Simulation summary

At the HSE level, monoclinic C₅H₄N₂O₅Pb (011) in P2₁/c, monoclinic (top layer HO, then CN (out of C₂H₅ON₂), CH₅ON (out of C₂H₅ON₂) and C, from the bulk band edges) shows an electron affinity of 3.0 eV.
According to r²SCAN, monoclinic Ba₃V₄O₁₃ (20-1) in C2/c, monoclinic (top layer O, then O and VO₃, from the bulk band edges) has an ionization energy of 7.8 eV.
According to r²SCAN, the (101) surface of MnGaSn in I4/mmm (ending in half a plane of Mn over Sn) has a surface energy of 1.0 J/m2.
At the r2SCAN with HSE06 band edges level, niobium replacing titanium (NbTi) in tetragonal Ag₂TiF₆ in P4₂/mnm, tetragonal (remark: further charges may be stable) shows an emission width at 300 K (hole capture at charge 0) of 0.61 eV.